Simulation summary

Sc3GaN4 in I4/mmm, P = 5 GPa by GGA-PBEsol (remark: without LO-TO splitting) -> ω_max(Γ) 575 cm-1